- trigonal PtSeTe(11-20) surface (space group P3m1, #156), thickness t = 7.9 Å: PBE computed VBM–CBM gap 0.00 eV
- tetragonal NaZnAs (space group P4/nmm, #129), neutral point defect Na_{As}, referenced to the elemental phases, 24 atoms per supercell, biaxial ε∥ = +2.25% in (001): PET-OMat-S (machine-learned potential) ΔEf 2.66 eV
- monoclinic Al5GaP2As3Sb (space group Cm, #8): r2SCAN hole effective mass (harmonic mean over directions) 0.315 m_0, mixing enthalpy with respect to Cm Ga6P2As3Sb and Cm Al6P2As3Sb 9.715 meV per atom
- monoclinic KH2OBr3 (space group Pc, #7), neutral point defect v_{K}, 28-atom supercell: PBEsol computed widest gap in the density of states around EF 2.205 eV, computed HOMO-LUMO gap 0.000 eV
- hexagonal NbMoN2 (space group P6_3/mmc, #194): PBEsol (remark: doubtful: it includes the strain energy of another functional's geometry) heat of formation -1.14 eV per atom
- hexagonal HfGa(11-20) surface (space group P-6m2, #187), thickness t = 10.9 Å: r2SCAN N(E) within ~0.2 eV of EF 0.719 states/eV per atom
- orthorhombic Sc3InN4 (space group Cmmm, #65), point defect C_{N} (next to 1 In and 5 Sc), 25% C substitution: PBEsol a-axis lattice constant 6.486 angstrom, b lattice parameter 9.066 angstrom, length of lattice vector c 3.229 angstrom, average bond length at the dopant site (6 nearest neighbors) 2.295 angstrom, relative change in volume per atom 2.755 %
- trigonal PdTeSe(11-20) surface (space group P3m1, #156), thickness t = 7.9 Å: r2SCAN electron work function 4.74 eV
- trigonal Ga5AlN6 (space group P31m, #157), point defect C_{N} (site 1 of 3), 16.7% C substitution: PBEsol a-axis lattice constant 5.505 angstrom, length of lattice vector c 5.222 angstrom, average bond length at the dopant site (4 nearest neighbors) 1.961 angstrom, relative change in volume per atom 1.901 %
- trigonal Ti2VCN2 (space group P3m1, #156), neutral point defect Va_{Ti} (next to 6 N), 24-atom supercell, elemental reference states: MACE-MPA-0 (machine-learned potential) ΔEf 4.00 eV
- orthorhombic AgCuAl2 (space group Imm2, #44): EAM (force field) (remark: doubtful: it relaxed to a cell whose proportions differ from the given one's by over 8%) atomic volume 15.8 Å3/atom
- trigonal Ge5Si(11-20) surface (space group P3m1, #156), H-terminated 8.1 Å slab: PBE distance between the slab's top and bottom atomic planes, not counting H 6.030 angstrom, smallest separation between two non-hydrogen atoms 2.411 angstrom
- trigonal Sn2S3Te (space group P3m1, #156), neutral point defect v_{Sn} (next to 3 S and 3 Te), 24-atom supercell, elemental reference states: PBE+D3 (remark: doubtful: it includes the strain energy of another functional's geometry) ΔEf 1.14 eV
- tetragonal Ba2TaZrO6 (space group P4/mmm, #123): PBEsol N(E) within ~0.4 eV of EF 0.185 states/eV per atom
- orthorhombic Nb2AsP(1 0 0) surface (space group Pmm2, #25), thickness t = 15.2 Å: HSE06 electron work function 4.88 eV
- TiNbO4 (space group I-4m2), (100) surface, 7.9 Å film: WC (remark: doubtful: it includes the strain energy of another functional's geometry) surface energy γ 0.73 J/m²